Simulation summary

Formula; Symmetry; Case; Method; Remark; Result
SrPdAl3; -; (100) film, about 13 Å thick, with Sn for the outermost Al; mBEEF; -; N(E) within ~0.2 eV of EF 0.461 states/eV per atom
ordered Ba0.8Sr0.2Zn(110) surface; P4/mmm, No. 123; 5.6 Å thick; HSE; -; N(E) within ~0.2 eV of EF 0.827 states/eV per atom
Co2AlSi; -; thin film exposing the (110) face, roughly 8 angstroms thick, using the ordered phase's crystallographic axes, outermost aluminum atoms replaced by indium; r²SCAN; -; "N(E) within ~0.2 eV of EF 0.370 states/eV per atom; max. atomic spin moment ms 0.751 μ_B"
ordered Ag3In0.5Al0.5(11-20) surface; R-3, No. 148; 3.8 Å thick; r²SCAN; -; N(E) within ~0.2 eV of EF 0.405 states/eV per atom
Sr2Ag2In; -; thin film exposing the (101) face, roughly 9 angstroms thick, using the ordered phase's crystallographic axes, outermost strontium atoms replaced by barium; GGA-PBEsol; -; N(E) within ~0.2 eV of EF 0.658 states/eV per atom
Hf2ZnIn(110) surface; P4/mmm, No. 123; 8.5 Å thick; r²SCAN; -; N(E) within ~0.2 eV of EF 0.938 states/eV per atom
CaCu4Zn4(101) surface; I4/m, No. 87; 7.6 Å thick; r²SCAN+D3(BJ); doubtful; N(E) within ~0.2 eV of EF 0.418 states/eV per atom
Nb2CSb(11-20) surface; R-3m, No. 166; 11.4 Å thick; GGA-PBEsol; -; N(E) within ~0.2 eV of EF 0.741 states/eV per atom